DFT results

| Compound | Case | Method | Remark | Dissociation energy (T = 0 K) [eV] |
|---|---|---|---|---|
| gas-phase elimination of an atomic hydrogen anion from HfHF⁻ to leave HfF | - | ωB97M-V//ωB97X-D3(BJ) | not checked against measurements | 2.54 |
| cleavage of the free Ga(NH3) cation into Ga⁺ and a neutral NH3 fragment | - | ωB97M-V//ωB97X-D3(BJ) | not checked against measurements | 1.31 |
| reaction (CF3)2CHOH⁺(g) → CF3CH(CF2)OH⁺(g) + F(g) | parent molecule: hexafluoroisopropanol | ωB97M-V//ωB97X-D3(BJ) | not checked against measurements | 2.26 |
| the gas-phase dissociation GeMe(OMe)3⁺ → GeMe(OMe)2 + OCH3⁺ (rearranged) | - | ωB97M-V//ωB97X-D3(BJ) | not checked against measurements | 1.87 |
| gas-phase release of a singly charged chlorine cation from TiHCl⁺ to form TiH | - | ωB97M-V//ωB97X-D3(BJ) | not checked against measurements | 10.08 |
| gas-phase dissociation Al(acac)⁺ → Al + acac⁺ (rearranged) | acac: acetylacetonato | ωB97M-V//ωB97X-D3(BJ) | not checked against measurements | 6.60 |
| Sn(SiH3) + H⁺ dissociation channel of the isolated, rearranged SnH(SiH3)⁺ ion | - | ωB97M-V//ωB97X-D3(BJ) | not checked against measurements | 8.67 |
| gas-phase dissociation P(OEt)2⁻ → P(OEt) + OEt⁻ | - | ωB97M-V//ωB97X-D3(BJ) | not checked against measurements | 2.65 |
| the gas-phase dissociation AlMe2(OCH2CF3)⁻ → AlMe(OCH2CF3) + CH3⁻ | - | ωB97M-V//ωB97X-D3(BJ) | not checked against measurements | 3.71 |
| reaction BClBr⁺(g) → BCl⁺(g) + Br(g) | - | ωB97M-V//ωB97X-D3(BJ) | not checked against measurements | 5.35 |
| the gas-phase dissociation IrO2H⁻ → Ir(O)H⁻ + O | - | ωB97M-V//ωB97X-D3(BJ) | not checked against measurements; unsure, as CCSD(T) disagrees | 5.61 |
| gas-phase dissociation InMe2(NC4H8)⁻ → InMe(NC4H8) + CH3⁻ | ligand: pyrrolidino | ωB97M-V//ωB97X-D3(BJ) | not checked against measurements | 3.06 |